Computed values

[r²SCAN+rVV10] Cs2RbPaSe4 in P2/m, No. 10, 300 K: median mean free path Λ of thermal energy carriers = 3.6 nm, median phonon group velocity (heat-carrying modes) = 1.2 km/s, median phonon scattering time for heat-carrying modes = 3.2 ps
[DFT (r2SCAN)] MgZn2O3 in Imm2, at 300 K: median mean free path Λ of thermal energy carriers = 120 nm, median phonon group velocity (heat-carrying modes) = 3.5 km/s, median phonon scattering time for heat-carrying modes = 31 ps
[DFT (r2SCAN)] PrV2O6(IO3) in Pbcm, at 300 K: median mean free path Λ of thermal energy carriers = 7.8 nm, median phonon group velocity (heat-carrying modes) = 2.2 km/s, median phonon scattering time for heat-carrying modes = 3.7 ps
[r²SCAN+rVV10] Ba4SeS3 in Cmmm, No. 65, 300 K: median mean free path Λ of thermal energy carriers = 72 nm, median phonon group velocity (heat-carrying modes) = 1.9 km/s, median phonon scattering time for heat-carrying modes = 32 ps
[DFT (r2SCAN)] CaGa2P2 in P63/mmc, No. 194, 300 K: median mean free path Λ of thermal energy carriers = 48 nm, median phonon group velocity (heat-carrying modes) = 3.0 km/s, median phonon scattering time for heat-carrying modes = 16 ps
[DFT (r2SCAN)] Cs4Mg3H10 in Cmce, No. 64, 300 K: median mean free path Λ of thermal energy carriers = 42 nm, median phonon group velocity (heat-carrying modes) = 1.8 km/s, median phonon scattering time for heat-carrying modes = 27 ps
[r²SCAN+rVV10] Sr2CaTe3 in Immm, No. 71, 300 K: median mean free path Λ of thermal energy carriers = 30 nm, median phonon group velocity (heat-carrying modes) = 1.8 km/s, median phonon scattering time for heat-carrying modes = 15 ps
[DFT (r2SCAN)] Hf2Ni2InBi in I-42d, No. 122, 300 K: median mean free path Λ of thermal energy carriers = 75 nm, median phonon group velocity (heat-carrying modes) = 2.3 km/s, median phonon scattering time for heat-carrying modes = 26 ps